DFT results

[r2SCAN with HSE06 band edges] α-Ga2O3 (R-3c, No. 167), B substitutional on O, in the growth that favours it most, with chemical potentials relative to the elements of -1.53 eV for B and -3.34 eV for O (remark: a lower state may be missing; not checked against measurements): charge-state +1 formation energy (E_F at the VB maximum) = 1.96 eV, charge-state 0 formation energy (E_F at the VB maximum) = 6.60 eV
[RPBE] L21 Ru2NbAl (remark: not checked against measurements; it has a gap in HSE06, so may be no metal): total Fermi surface area, summed over both spins = 2.52 Å⁻², average Fermi velocity = 3.86 ×10⁵ m/s, g(E_F), electronic density of states per atom at the Fermi level = 0.0624 states/(eV atom)